Calculated properties

Crystal; Space group; System; Method; Electron affinity [eV]
Ca3Mn2Si3O12; I41/a; (110) surface, ending in half a plane of O over 3 O, from the bulk band edges; HSE06; 3.81
BaSF; C2/m; (111) surface, ending in SF over 2 Ba, from the bulk band edges; r²SCAN; 1.73
tysonite LaF3; P-3c1, #165; (10-10) slab, F-terminated, with LaF, F and F beneath, from the bulk band edges; r²SCAN; 1.05
Hf2ON2; I4/mmm, #139; (101) slab, N-terminated, with Hf beneath, from the bulk band edges; r²SCAN; 2.87
SrAgBiSe3; P21/m, #11; (10-1) slab, Sr-terminated, with Se beneath, from the bulk band edges; HSE06; 2.30
HgBeS2; Pna21, #33; (010) slab, S-terminated, with HgBe beneath, from the bulk band edges; r²SCAN; 4.20
RuSbAs; Pmn21, #31; (011) slab, Sb-terminated, with Sb and Ru beneath, from the bulk band edges; HSE06; 4.27
Sr9Cu2Zn4O14; C2/m, #12; (20-1) slab, O-terminated, with O and Sr beneath, from the bulk band edges; HSE06; 1.97
Ba3LaInO6; R-3c; (10-11) surface, ending in half a plane of BaLa over O, from the bulk band edges; HSE06; -0.75
Cu2BeGeS4; I-42m, #121; (001) slab, terminated by half a plane of Cu, with 2 S beneath, from the bulk band edges; HSE06; 3.49
CuIn2PS2; I-4m2, #119; (116) slab, InS-terminated, with CuP beneath, from the bulk band edges; HSE06; 4.51
AgPdRhO4; Imma, #74; (001) slab, terminated by 2 O, with 2 Rh beneath, from the bulk band edges; HSE06; 4.82